Simulation summary

formula & system & method & Si-Cl distance (forming bond) [Å] & Si-Cl Mayer bond order (forming bond) \\
\hline
TS(MoCl4 + Si2Cl6 → Mo(SiCl3)Cl3 + SiCl4, gas-phase silylation) & S = 1 pathway & ωB97X-D3(BJ) & 2.77 & 0.20 \\
IrCl3 + SiH2I2 → IrCl2I + SiH2ClI ligand-exchange transition state in the gas phase & S = 1 pathway & ωB97X-D3(BJ) & 2.32 & 0.68 \\